With transition-state theory on HSE06-D3(BJ)//r²SCAN+rVV10, we obtain for the reaction CCTBA → Co2(CO)5(C6H10)* + CO (CCTBA = dicobalt hexacarbonyl tert-butylacetylene) at a full inhibitor layer of (dimethylamino)trimethylsilane (bound by SiMe3(NMe2) + H* → SiC3H9* + C2H7N; 2.8 per nm²) on OH-terminated amorphous SiO<sub>2</sub> (4.1 OH nm⁻²) (supercell area 1.45 nm², p<sub>gas</sub> = 10 Pa) (remark: not checked against measurements; from a constrained structure, not a true saddle; its electronic state is in doubt; one patch of a glass that a learned potential made; the slab has a lower form; with estimated vibrations) an activation energy for reaction out of the adsorbed state from the Arrhenius equation at 250 °C of 4.05 eV, a log10 of the rate constant from the adsorbed state in s⁻¹ at 250 °C of -24.5 and a decadic logarithm of the reaction probability per incident molecule at 250 °C of -38.0.

Calculations on the reaction Hf(NO3)4 → Hf(NO3)3* + NO3* at a full inhibitor layer of (dimethylamino)trimethylsilane (bound by SiMe3(NMe2) + H* → SiC3H9* + C2H7N; 2.5 per nm²), less one molecule per cell, on OH-terminated amorphous HfO<sub>2</sub> (6.7 OH nm⁻²) (supercell area 1.19 nm², p<sub>gas</sub> = 10 Pa) with transition-state theory on HSE06-D3(BJ)//r²SCAN+rVV10 (remark: not checked against measurements; one patch of a glass that a learned potential made; with estimated vibrations) yield an activation energy for reaction out of the adsorbed state from the Arrhenius equation at 250 °C of 0.37 eV, a log10 of the rate constant from the adsorbed state in s⁻¹ at 250 °C of 9.6, a log10 of the back-reaction rate constant in s⁻¹ at 250 °C of 8.4 and a log10(r<sub>fwd</sub> / s⁻¹) per site at 250 °C, reverse reaction neglected of 4.0.